Simulation summary

ordered Mg$_{0.125}$Zn$_{0.875}$Se [No. 216], Cr$_{Mg}$ center, an ordered alloy by r2SCAN => minimum Cr–Se interatomic distance in charge state -1 2.53 Å, Δr(Cr) from the lattice site, q = -1 0.01 Å